Simulation summary

Calculations on AsFeGa$_2$S$_3$ (space group Cm) with HSE06 hybrid DFT (remark: not the ground state) yield a calculated band gap E$_g$ of 1.01 eV.

Calculations on RuV$_4$W (space group Cmmm) (-3% biaxial strain in the (001) plane, other dimensions held) with r²SCAN+D3(BJ) yield a calculated band gap E$_g$ of 0.00 eV.

With DD-r²SCANH, we obtain for LuBr2Cl (space group P1) a calculated band gap E$_g$ of 6.75 eV.

Calculations on BaBi2O6 (space group P-31m) with r²SCAN+D3(BJ) yield a calculated band gap E$_g$ of 2.01 eV. In experiments on BaBi2O6 (P-31m), the optical gap is 1.93 eV (diffuse reflectance).

Calculations on Au$_2$Ba$_2$CoO$_2$Se$_2$ (space group I4/mmm) (on the lattice of Ba2Ag2CoO2Se2) with mBEEF yield a calculated band gap E$_g$ of 0.00 eV.

With BEEF-vdW, we obtain for PbSnSe2 (space group P4/mmm) (-0.8% biaxial strain in the (001) plane) a calculated band gap E$_g$ of 0.00 eV.

Calculations on AgHgNaSeSiTe$_3$ (space group P1) with SG4 yield a calculated band gap E$_g$ of 0.41 eV.

Calculations on MgHg4Se4Te (space group I-4m2) (+3.6% biaxial strain in the (001) plane, other dimensions held) with HISS+SOC yield a calculated band gap E$_g$ of 0.28 eV.

With HSE06 hybrid DFT, we obtain for S$_2$Si (space group Pna2$_1$) (-0.75% biaxial strain in the (001) plane) a calculated band gap E$_g$ of 4.21 eV.

Calculations on BaS$_3$Sn$_2$ (space group I4/mmm) with MN15-L yield a calculated band gap E$_g$ of 0.50 eV.

Calculations on Li$_2$O$_3$Ti (space group Cmmm) with DD-r²SCANH+SOC yield a calculated band gap E$_g$ of 4.44 eV.

Calculations on AlCa$_4$Co$_3$O$_{10}$ (space group Cm) with r2SCAN meta-GGA yield a calculated band gap E$_g$ of 0.00 eV.